Ag16CuCd8Si7O32 [P1] was studied in r2SCAN, where its shear modulus equals 16 GPa and its Young's modulus E equals 44 GPa.